{"compound": "the product complex of the gas-phase ligand exchange NbCl5 + Al(N(CH3)2)3 → Nb(N(CH3)2)Cl4 + Al(N(CH3)2)2Cl", "system": "singlet", "method": "PBE0-D3(BJ)//ωB97X-D3(BJ)", "remark": "not checked against measurements", "relative enthalpy at 298 K (vs. separated reactants) [kJ/mol]": -156.7}
{"compound": "the reactant complex of the gas-phase oxidative addition Ir(MeCp) + SiH2Cl2 → Ir(SiH2Cl)(MeCp)Cl", "system": "triplet", "method": "ωB97M-V//ωB97X-D3(BJ)", "remark": "not checked against measurements; strong spin-orbit coupling is left out", "relative enthalpy at 298 K (vs. separated reactants) [kJ/mol]": -15.2}
{"compound": "product complex of the gas-phase reaction RuCp2 + SiH(NH2)3 → RuHCp + Si(NH2)3(cyclo[CHCHCHCHCH])", "system": "singlet; second reactant: a molecular model of a hydride on nitride; surface modeled: silicon nitride", "method": "ωB97M-V//ωB97X-D3(BJ)", "remark": "not checked against measurements", "relative enthalpy at 298 K (vs. separated reactants) [kJ/mol]": 83.4}
{"compound": "reactant complex of the gas-phase oxidative addition Mo(CH2CHCH2)Cp(CO) + CH3OH → MoH(CH2CHCH2)(CH3O)Cp(CO)", "system": "multiplicity = 1", "method": "r2SCAN-D4//ωB97X-D3(BJ)", "remark": "not checked against measurements", "relative enthalpy at 298 K (vs. separated reactants) [kJ/mol]": -90.3}
{"compound": "reactant complex for gas-phase abstraction from MoCl₅ by SiCl₃ to give MoCl₄ and SiCl₄", "system": "spin triplet", "method": "ωB97M-V//ωB97X-D3(BJ)", "remark": "not checked against measurements", "relative enthalpy at 298 K (vs. separated reactants) [kJ/mol]": -13.3}
{"compound": "reactant complex of the gas-phase reaction Si(CH3)2(N(CH3)2)2 + cyclo[OSiH2OSiH2OSiH2] → Si(CH3)2(N(CH3)2)(OSiH2OSiH2OSiH2N(CH3)2)", "system": "singlet; second reactant: a molecular model of a siloxane ring of three Si; surface modeled: silica", "method": "ωB97M-V//ωB97X-D3(BJ)", "remark": "not checked against measurements", "relative enthalpy at 298 K (vs. separated reactants) [kJ/mol]": -23.4}
{"compound": "an intermediate of the gas-phase ligand exchange MoH2Cp2 + AlH3 → MoH3Cp + AlH2Cp", "system": "singlet, with both the old and the new bonds", "method": "PW6B95-D3(BJ)//ωB97X-D3(BJ)", "remark": "not checked against measurements", "relative enthalpy at 298 K (vs. separated reactants) [kJ/mol]": 6.7}
{"compound": "TiCl₄·(CH₃)₃CNH₂ adduct preceding gas-phase protolysis to Ti((CH₃)₃CNH)Cl₃ and HCl", "system": "multiplicity = 1", "method": "PW6B95-D3(BJ)//ωB97X-D3(BJ)", "remark": "not checked against measurements", "relative enthalpy at 298 K (vs. separated reactants) [kJ/mol]": -66.7}
{"compound": "reactant complex for gas-phase abstraction from GaF₃ by CH₃ to give GaF₂ and CH₃F", "system": "doublet state", "method": "r2SCAN-D4//ωB97X-D3(BJ)", "remark": "not checked against measurements", "relative enthalpy at 298 K (vs. separated reactants) [kJ/mol]": -57.3}
{"compound": "the reactant complex of the gas-phase ligand exchange Rh(acac)3 + AlH3 → RhH(acac)2 + AlH2(acac)", "system": "singlet; acac: acetylacetonate", "method": "PW6B95-D3(BJ)//ωB97X-D3(BJ)", "remark": "not checked against measurements", "relative enthalpy at 298 K (vs. separated reactants) [kJ/mol]": -97.0}
{"compound": "intermediate complex in the ligand exchange RhCl(PF₃)₂ + AlH₃ → RhH(PF₃)₂ + AlH₂Cl in the gas phase", "system": "singlet state, old and new bonds both present", "method": "ωB97M-V//ωB97X-D3(BJ)", "remark": "not checked against measurements", "relative enthalpy at 298 K (vs. separated reactants) [kJ/mol]": -240.5}
{"compound": "product complex of the gas-phase protolysis Ru(EtCp)(dmpd) + N2H4 → Ru(NH2NH)(EtCp) + Hdmpd", "system": "singlet; Hdmpd: 2,4-dimethyl-1,3-pentadiene, dmpd: 2,4-dimethylpentadienyl", "method": "PBE0-D3(BJ)//ωB97X-D3(BJ)", "remark": "not checked against measurements", "relative enthalpy at 298 K (vs. separated reactants) [kJ/mol]": 44.5}